Si–N bond scission by aqueous HF/HCl in the SiN_x model cluster Si(OH)₂F-NHSiH₃, 3 more waters included explicitly, 1 mol dm⁻³ etchant with its components already associated, proceeds associatively by ωB97M-V/C-PCM//B3LYP-D4 (remark: this method missed its lab check; the change with temperature is unreliable; ωB97M-V's Si-N barriers are far below those from measured etch rates) → log10 k (Eyring, per bond, k in s⁻¹, 80 °C, 1 M preassociated etchant) 6.9